| Crystal | Symmetry | System | Theory | Theoretical smallest direct gap [eV] |
|---|---|---|---|---|
| Sn2O3 | C2/m | +2% biaxial strain in the (001) plane, other dimensions held | evGW0@r2SCAN | 3.428 |
| Y2In3Ga3P8 | P3m1 | - | WC | 0.399 |
| ordered AlP0.5As0.25Sb0.25 | R3m | - | HSE06 hybrid DFT | 1.417 |
| antifluorite dimagnesium carbide | - | - | DFT (PBEsol) | 1.492 |
| LaHBrI | R3m | at 2 GPa | vdW-DF-cx | 3.048 |
| Pb3SeO4I2 | Amm2 | - | CAM-B3LYP | 5.224 |
| B4NP2As | R3m | - | MGGAC | 0.702 |
| In2GaSbAs2 | I-4m2 | - | HISS | 0.523 |